The La_Hf defect in o-HfO2 [#29] (charge 0, spin 1/2, about C1 symmetry, nucleus: La with 8 O at 2.29 to 2.97 Å, part of the defect, 2.32 Å from the atom with the most spin) was studied in DD-PBE0 on HSE06 geometries (remark: a lower, rearranged state exists; the electron may be partly the host's own; the isotropic part lacks core polarization), where its isotropic part of the ¹³⁹La hyperfine tensor equals 116 MHz and its lanthanum-139 axial hyperfine parameter b (with A∥ = a + 2b) equals 50.9 MHz. A Mo atom (bonded to 5 Cl, and to O of the surface) of intact adsorbed MoCl5 on α-cristobalite SiO2 (101) with a trimethylsiloxy grafting density of 2.4 nm⁻² and a surface OH density of 2.4 nm⁻² (θ = 0.61 nm⁻²) was studied in PBEsol ΔSCF on r2SCAN+rVV10 geometries (remark: its lab check passed, but had no case like this; one of several forms of this termination; its calibration, in a metal, may not carry over; less sure, as electrons probably drifted into a level that the hole pulls down; about the mean of a spin-split line; functionals disagree widely; less sure for a transition metal in a compound), where its BE(Mo 3d5/2) relative to E_vac of the surface prior to adsorption (single-line experimental calibration) equals 236.74 eV. Tc on Al's site in α-Al2O3 [R-3c] (charge -1, spin 1/2, about C3 symmetry, nucleus: Al with 6 O at 1.87 to 1.98 Å, 2.65 Å from the atom with the most spin) was studied in HSE06 hybrid DFT (remark: the isotropic part lacks core polarization), where its isotropic hyperfine parameter a for ²⁷Al equals -6.96 MHz and its ²⁷Al dipolar hyperfine coupling b (A∥ = a_iso + 2b) equals 1.05 MHz. substitutional Co on the Zr site in freestanding 1T-ZrS2 monolayer was studied in dielectric-dependent range-separated hybrid r2SCAN (remark: a charge is only barely stable), where its q at EF = E_VBM + Eg/2 equals -1 e, its upper limit of the stable charge-state range equals 2 e and its most negative thermodynamically stable charge equals -2 e.